Simulation summary

Within PBEsol, the Ta-Mn compound TaMn3 (P3m1, trigonal) is found to have a modulus of rigidity of 95 GPa and a Young modulus of 253 GPa.
The (100) surface of Re4As5S4 (F-43m) was studied in RPBE, where its ΔE_H (RPBE) equals -0.40 eV, its RPBE E_ad(NH) equals 1.61 eV and its H adsorption energy minus NH adsorption energy (RPBE) equals -2.01 eV.
The (10-12) facet of Hf-Nb-Ga compound Hf3Nb2Ga3 (P6_3/mcm, hexagonal) was studied in r2SCAN, where its surface energy σ equals 2.3 J m⁻².
The (110) surface of cubic SrZrO3 (Pm-3m) was studied in r²SCAN+rVV10, where its ionization energy equals 6.1 eV.
Within r2SCAN, chalcopyrite BeSnAs2 is found to have a bulk modulus B of 68 GPa.
Neutral V_{Se} in ScSbSe (P4/nmm, tetragonal) was studied in r2SCAN, where its change in total supercell magnetisation on introducing a vacancy equals 0.00 Bohr magnetons.
Al4SbAs3 (P-43m) was studied in PBEsol, where its Wulff-shape surface energy Σγ_hkl A_hkl/ΣA_hkl equals 0.73 J m⁻², its largest {hkl} Wulff area fraction equals 98 %, its flatness of the Wulff construction equals 1, its elongation of the equilibrium crystal habit equals 1, its degree of sphericity of the equilibrium crystal habit equals 0.91 and its formation energy E_f of 5 nm NPs equals -0.186 eV per atom.
Mn5Ir2 (C2/m) was studied in r2SCAN, where its density equals 11.19 g/cm³, its decomposition energy (negative if stable) equals 23 meV per atom, its cohesion energy equals 4.70 eV per atom and its electronic density of states at the Fermi level N(E_F) equals 0.30 per eV per atom.
Within LDA, CaRh2Ge2 (calcium rhodium germanide) (I4/mmm, tetragonal) is found to have a density of 7.62 g/cm³, a decomposition energy (negative if stable) of -94 meV per atom and an electronic density of states at the Fermi level N(E_F) of 0.29 per eV per atom.
Within a search for surface states (r²SCAN), BiMg2O4 (bismuth magnesium oxide) (P222_1, orthorhombic) is found to have a computed extension of empty surface states into the gap from the conduction band edge of 0.00 eV, a computed in-gap extent of occupied surface states above the bulk VBM of 0.00 eV and a computed combined extension of occupied and unoccupied surface states into the gap of 0.00 eV.
Within the study of a defect (r²SCAN, against HSE06's band edges), Tl_{Zn} in Ag2Zn(CO3)2 (R-3, rhombohedral) is found to have a mid-gap defect formation energy in the most favourable chemical-potential limit of 0.72 eV.
the Mn-Ni compound MnNi2 (I4_1/amd, tetragonal) was studied in r2SCAN (remark: the magnetic order is undecided), where its net magnetic moment μ equals 1.6 μ_B/atom.